First-principles data

r2SCAN run on RuSnBaO5 (R3m, rhombohedral) finished: mass per unit volume = 7.10 g/cm³, E_compound − E_competing phases = 58 meV atom⁻¹
r2SCAN run on Zn3As2 (R-3) finished: mass per unit volume = 5.68 g/cm³, E_compound − E_competing phases = 76 meV atom⁻¹, cohesive energy per atom = 2.16 eV atom⁻¹; vs experiment: Zn3As2 (α, I41cd): density = 5.578 g/cm³
r²SCAN+rVV10 run on Sn3O5 (P21/c, monoclinic) finished: mass per unit volume = 6.58 g/cm³, E_compound − E_competing phases = 11 meV atom⁻¹, cohesive energy per atom = 4.90 eV atom⁻¹
r2SCAN run on Pb2Ta2O7 (Cmc21), no spin finished: mass per unit volume = 9.47 g/cm³, cohesive energy per atom = 6.23 eV atom⁻¹
r²SCAN+rVV10 run on Zn2OTe (I-42d, tetragonal) finished: mass per unit volume = 6.24 g/cm³, E_compound − E_competing phases = 177 meV atom⁻¹, cohesive energy per atom = 3.10 eV atom⁻¹
r2SCAN run on W2Sn5Sr4O12 (P-1, triclinic), spin polarization neglected finished: mass per unit volume = 6.09 g/cm³, cohesive energy per atom = 5.35 eV atom⁻¹, DOS at the Fermi level = 0.123 per eV per atom
r2SCAN run on TaHf2C (P21/m, monoclinic) finished: mass per unit volume = 13.81 g/cm³, E_compound − E_competing phases = 73 meV atom⁻¹, cohesive energy per atom = 7.58 eV atom⁻¹, DOS at the Fermi level = 0.70 per eV per atom
r2SCAN run on TaSr2P2 (Cm, monoclinic) finished: mass per unit volume = 5.48 g/cm³, E_compound − E_competing phases = 127 meV atom⁻¹, cohesive energy per atom = 4.68 eV atom⁻¹, DOS at the Fermi level = 0.28 per eV per atom
r²SCAN+U run on Co4La15SrLi4O32 (C2, monoclinic) finished: mass per unit volume = 6.71 g/cm³, E_compound − E_competing phases = -7 meV atom⁻¹
r2SCAN run on PdNi (P-6m2, hexagonal) finished: mass per unit volume = 10.49 g/cm³, E_compound − E_competing phases = 125 meV atom⁻¹, cohesive energy per atom = 4.27 eV atom⁻¹, DOS at the Fermi level = 1.42 per eV per atom
r²SCAN+rVV10 run on TiLaSbS6 (Cmc21, orthorhombic) finished: mass per unit volume = 4.10 g/cm³, E_compound − E_competing phases = 226 meV atom⁻¹, cohesive energy per atom = 4.48 eV atom⁻¹
r²SCAN+rVV10 run on SnFeAs (P213, cubic) finished: mass per unit volume = 6.90 g/cm³, E_compound − E_competing phases = 245 meV atom⁻¹, cohesive energy per atom = 3.66 eV atom⁻¹, DOS at the Fermi level = 0.43 per eV per atom
r2SCAN run on Cr4Nb2C3 (P4/mmm, tetragonal), spin polarization neglected finished: mass per unit volume = 7.25 g/cm³, cohesive energy per atom = 5.55 eV atom⁻¹, DOS at the Fermi level = 0.709 per eV per atom
r²SCAN+rVV10 run on TiPtTe3 (R3m, rhombohedral) finished: mass per unit volume = 8.24 g/cm³, cohesive energy per atom = 4.22 eV atom⁻¹, DOS at the Fermi level = 0.563 per eV per atom
r2SCAN run on Ti6Hg3N5 (P63/mmc, hexagonal) finished: mass per unit volume = 9.13 g/cm³, E_compound − E_competing phases = 53 meV atom⁻¹, cohesive energy per atom = 5.22 eV atom⁻¹, DOS at the Fermi level = 0.47 per eV per atom
r2SCAN run on Mn6Si2B (P-62m, hexagonal) finished: mass per unit volume = 6.12 g/cm³, E_compound − E_competing phases = 38 meV atom⁻¹, cohesive energy per atom = 4.19 eV atom⁻¹, DOS at the Fermi level = 0.44 per eV per atom
r2SCAN run on InGeO (R-3m, rhombohedral) finished: mass per unit volume = 5.40 g/cm³, E_compound − E_competing phases = 350 meV atom⁻¹, cohesive energy per atom = 3.72 eV atom⁻¹, DOS at the Fermi level = 0.03 per eV per atom
r2SCAN run on HgAg2Cs2As2 (C2/m, monoclinic) finished: mass per unit volume = 4.91 g/cm³, E_compound − E_competing phases = 5 meV atom⁻¹, cohesive energy per atom = 2.28 eV atom⁻¹
r²SCAN+U+rVV10 run on NiO (P63/mmc, hexagonal) finished: mass per unit volume = 6.78 g/cm³; vs experiment: NiO (bunsenite, Fm-3m): density = 6.67 g/cm³
r2SCAN run on LiPt2ScO6 (Cmmm) finished: mass per unit volume = 8.16 g/cm³, cohesive energy per atom = 5.04 eV atom⁻¹
r²SCAN+U run on Pb2Fe2O5 (Ima2) finished: mass per unit volume = 7.83 g/cm³; vs experiment: Pb2Fe2O5 (tetragonal): density = 8180 kg/m³, or 8.18 g/cm³
r²SCAN+U+rVV10 run on HfNiBi2O6 (P21/c, monoclinic) finished: mass per unit volume = 8.81 g/cm³, E_compound − E_competing phases = 79 meV atom⁻¹
r²SCAN+rVV10 run on Bi2TaTi (P4/nmm, tetragonal) finished: mass per unit volume = 10.99 g/cm³, E_compound − E_competing phases = 144 meV atom⁻¹, cohesive energy per atom = 4.60 eV atom⁻¹, DOS at the Fermi level = 0.58 per eV per atom
r2SCAN run on Mn2CoGeN (P4/mmm) finished: mass per unit volume = 7.01 g/cm³, E_compound − E_competing phases = 172 meV atom⁻¹, cohesive energy per atom = 4.19 eV atom⁻¹, DOS at the Fermi level = 0.51 per eV per atom
r²SCAN+rVV10 run on Fe4NbZr (F-43m, cubic) finished: mass per unit volume = 7.98 g/cm³, E_compound − E_competing phases = 27 meV atom⁻¹, cohesive energy per atom = 5.50 eV atom⁻¹, DOS at the Fermi level = 0.84 per eV per atom
r²SCAN+U run on Co2IBr3 (C2, monoclinic) finished: mass per unit volume = 4.05 g/cm³, E_compound − E_competing phases = 14 meV atom⁻¹
r²SCAN+rVV10 run on BiAuSc2O6 (C2/m) finished: mass per unit volume = 7.26 g/cm³, E_compound − E_competing phases = 161 meV atom⁻¹, cohesive energy per atom = 5.39 eV atom⁻¹
r2SCAN run on IrCu2O5 (P21/c, monoclinic) finished: mass per unit volume = 8.09 g/cm³, E_compound − E_competing phases = 40 meV atom⁻¹, cohesive energy per atom = 4.36 eV atom⁻¹, DOS at the Fermi level = 0.23 per eV per atom
r²SCAN+rVV10 run on MoNbGaO7 (P-1, triclinic) finished: mass per unit volume = 5.50 g/cm³, E_compound − E_competing phases = 34 meV atom⁻¹, cohesive energy per atom = 5.95 eV atom⁻¹
r2SCAN run on K2Fe2Si2O9 (P-1, triclinic) finished: mass per unit volume = 2.78 g/cm³, E_compound − E_competing phases = 105 meV atom⁻¹, cohesive energy per atom = 5.19 eV atom⁻¹
r²SCAN+rVV10 run on MnCuOSe (P63mc, hexagonal) finished: mass per unit volume = 6.02 g/cm³, E_compound − E_competing phases = 202 meV atom⁻¹, cohesive energy per atom = 4.21 eV atom⁻¹, DOS at the Fermi level = 0.20 per eV per atom
r2SCAN run on MnPdPt (Pmmm) finished: mass per unit volume = 13.32 g/cm³, cohesive energy per atom = 4.86 eV atom⁻¹, DOS at the Fermi level = 0.412 per eV per atom